Computed values

S3 Se1 Sn2 in Pm, No. 6, two-dimensional crystal, 2 monolayers; PBE+D3(BJ); mean distance to the nearest neighbour 2.608 Å; height between the outermost atoms 9.005 Å; mean spacing of the layers 5.998 Å
ReMoW2S8, neutral S vacancy (next to 1 Mo, 1 Re and 1 W) in a sheet, 36-atom cell; GFN1-xTB (tight binding); density of states within about 0.4 eV of the Fermi level 0.182 states/eV per atom
(010)-oriented Al1 As1 Ba2 surface in Amm2, No. 38, film 12.7 angstroms in thickness; DFT-PBEsol; density of states within about 0.2 eV of the Fermi level 0.813 states/eV per atom
Ta4Fe4BiSb3 in P-43m; MACE-MPA-0 (machine-learned potential); volume 17.3 Å³ per atom
trigonal SbI$_3$, two-dimensional crystal, 2 monolayers; DFT (LDA); electron affinity 3.99 eV
MnZn4Se5 in R3m; DFT-PBE; lattice constant a 4.076 Å; lattice constant c 50.01 Å
(100)-oriented As2 Mn1 Y1 surface in P4/nmm, No. 129, film 7.7 angstroms in thickness; DFT-PBE; mean distance to the nearest neighbour 2.566 Å; distance between the film's outermost nuclei 5.992 Å; shortest distance between two atoms 2.355 Å
akimotoite (MgSiO$_3$) in R-3, No. 148, Sn substituting for Mg, sublattice concentration 1/14; DFT (LDA); substitution energy 6.62 eV
ScNb3Re2 in Imm2; DFT-PBE; lattice constant a 5.301 Å; lattice constant b 5.476 Å; lattice constant c 7.525 Å; density 10.58 g/cm³; mean distance to the nearest neighbour 2.803 Å; mean distance from Nb to its 6 nearest neighbours 2.831 Å
Pt1 Sn1 Te4, (110)-oriented slab, parent-cubic {100} orientation, thickness of about 11 Å, with replacement of the outermost platinum by zirconium; DFT-PBEsol; electron affinity 4.65 eV
Si4Ge3C in P-43m; PET-OMAD-S (machine-learned potential); bulk modulus 99 GPa
Al2PSb in R3m, (11-20) surface, 8.2 Å film; WC (remark: doubtful: it includes the strain energy of another functional's geometry); surface energy 0.65 J/m²
PbSnSeTe in R3m, Br substituting for Te, 1 in 7; DFT-PBEsol; lattice constant a 4.383 Å; lattice constant c 21.68 Å; mean distance from the doped site to its 6 nearest neighbours 3.253 Å; change in volume per atom 0.318 %
Mg3SiO5 in P4/nmm; DFT-PBE; formation energy -2.76 eV per atom
S2 Se4 Sn3 in C2/m, No. 12, two-dimensional crystal, 2 monolayers; DFT-PBE; electron affinity 5.21 eV
(100)-oriented rutile-type SiO$_2$ surface, film 10.5 angstroms in thickness; DFT-PBEsol; electron affinity 3.99 eV [lab value: SiO2 (amorphous): electron affinity = 0.9 eV (298 K)]
(0001)-oriented hcp Cu surface, film 4.1 angstroms in thickness; EAM (force field); surface energy 1.22 J/m² [lab value: Cu (Fm-3m): mean surface energy = 1.75 J/m² (in ultra high vacuum or helium)]
(110)-oriented Ga1 P1 surface, film 9.6 angstroms in thickness; DFT (r2SCAN); ionization potential 5.60 eV [lab value: ionisation energy = 5.98 eV (single crystal, (110) face, 1x1 surface)]
Ga1 In1 S3 in R3c, No. 161; DFT (r2SCAN); longitudinal speed of sound in a polycrystal 4.894 km/s; transverse speed of sound in a polycrystal 2.196 km/s; elastic Debye temperature 270.8 K
Na4HgP2 in R-3m, Ge substituting for P, 1 in 8; DFT (LDA) (remark: doubtful: it includes the strain energy of another functional's geometry); substitution energy 1.48 eV
SbVC2 in R3m, sheet, 1 layer; PBE+D3(BJ); formation energy 0.84 eV per atom
Zn2In2S5 in P63mc, sheet, 1 layer; r²SCAN+D3(BJ) (remark: doubtful); work function 3.70 eV
(11-20)-oriented Al4 As1 Sb3 surface in R3m, No. 160, film 6.4 angstroms in thickness; DFT-PBEsol; electron affinity 4.81 eV
Cu3 Li1 O2 in R-3m, No. 166; DFT-PBEsol; lattice constant a 5.912 Å; lattice constant c 7.351 Å